Q: What does r²SCAN+rVV10 give for BiPtTiO6 (space group Pna2_1)?
A: The net magnetic moment is 0.08 μB per atom.

Q: What does r2SCAN give for chalcopyrite CuBSe2 (space group I-42d)?
A: The net magnetic moment is 0.00 μB per atom.

Q: What does r2SCAN give for LaAlO3 (space group P21/m)?
A: The net magnetic moment is 0.00 μB per atom.

Task: estimate the r2SCAN result for ZrMoO4 (space group I41md).
Answer: net magnetic moment 0.33 μB per atom

Task: estimate the r²SCAN+rVV10 result for Cs3Ba2SrBi3 (space group Amm2).
Answer: net magnetic moment 0.00 μB per atom

Task: estimate the r2SCAN result for TiIr3O8 (space group Immm).
Answer: net magnetic moment 0.00 μB per atom

Task: estimate the r²SCAN+rVV10 result for Cu18Zn2O15 (space group C2).
Answer: net magnetic moment 0.00 μB per atom

Task: estimate the r²SCAN+rVV10 result for LiBiS2 (space group P-3m1).
Answer: net magnetic moment 0.00 μB per atom

Task: estimate the r2SCAN result for PtAlNbO6 (space group P-42_1m).
Answer: net magnetic moment 0.00 μB per atom

Q: What does r2SCAN give for Sc2Re (space group Pm) (remark: the magnetic order is undecided)?
A: The net magnetic moment is 0.28 μB per atom.

Q: What does r2SCAN give for BaZrSnO5 (space group I-4m2)?
A: The net magnetic moment is 0.00 μB per atom.

Task: estimate the r²SCAN+rVV10 result for NiZrSe5 (space group Pnma).
Answer: net magnetic moment 0.00 μB per atom